Crystal; Symmetry; System; Functional; Calculated largest Eg near the Fermi energy [eV]; Calculated HOMO-LUMO energy gap ΔEHL [eV]; experimental value
hexagonal WS2; P6_3/mmc; -; HSE06@PBE; 1.385; 1.385; band gap 1.35 eV (layer-type)
rock salt MgS; -; arsenic-on-sulfur substitution (As_S), 3.7% As; GGA-PBE; 1.961; 0.000; -
hexagonal K3Mo2O7I; P6_3/mmc; -; HSE06@PBE; 4.136; 4.136; -
rhombohedral InAlO3; R3m; neutral aluminum antisite on the indium site (Al_In), 35-atom cell; PBE0+D3(BJ); 4.335; 4.335; -